{"formula": "oxygen vacancy near the a-SiO₂/a-InGaZnO₄ interface", "case": "within non-crystalline InGaZnO₄, 2.2 Å from interface no. 1", "xc": "HSE06", "remark": "one site in one model; one charge is only metastable; the glass itself may hold the carrier; a lower structure may be missing; this method missed its lab check", "+2/+1 trap level above the valence band edge of amorphous InGaZnO₄ [eV]": 3.27}
{"formula": "oxygen vacancy near the a-Al₂O₃/a-InGaZnO₄ interface", "case": "within non-crystalline InGaZnO₄, 2.4 Å from interface no. 1", "xc": "HISS", "remark": "one site in one model; a metastable level in HSE06; the glass itself may hold the carrier; the same calculation in HSE06 missed its lab check", "+1/0 trap level above the valence band edge of amorphous InGaZnO₄ [eV]": 2.93}